Computed values

We ran LAK on ZrSnSe4 (zirconium tin selenide) (Cmmm) (pressure: 3 GPa) and found that its DOS within ~0.2 eV of E_F is 0.100 states/eV per atom.
When Hf4N3 (hafnium nitride) (I4/mmm) is calculated with vdW-DF-cx, the DOS within ~0.2 eV of E_F is 0.443 states/eV per atom.
When Rb2Sn2O5 (P4/mmm) (+2.4% uniaxial strain along [100], other dimensions held) is calculated with LAK (remark: doubtful), the DOS within ~0.2 eV of E_F is 0.070 states/eV per atom.
When Na4RuPtSb4 (C2/m) (+0.75% uniaxial strain along [010]) is calculated with DFT (PBE), the DOS within ~0.2 eV of E_F is 0.403 states/eV per atom, the E(ε) − E(0) is 0.148 meV atom⁻¹ and the uniaxial stress σ (positive in tension) is 0.372 GPa.
When Sn3Ge (tin germanide) (C2/m) is calculated with DFT (PBEsol), the DOS within ~0.2 eV of E_F is 0.450 states/eV per atom.
When the Ag-Cu-Ni-Sn compound Ag3CuNi2Sn2 (P-4m2) (uniaxial ε_[100] = +1.6%, ε_⊥ = 0) is calculated with r2SCAN meta-GGA, the DOS within ~0.2 eV of E_F is 0.426 states/eV per atom.
We ran revPBE on TlAlAs2 (P4/mmm) and found that its DOS within ~0.2 eV of E_F is 0.412 states/eV per atom.
We ran r2SCAN meta-GGA on Ge1 Hf1 Si1 V1 (Pmm2) (+1.2% biaxial strain parallel to (001)) and found that its DOS within ~0.2 eV of E_F is 0.513 states/eV per atom.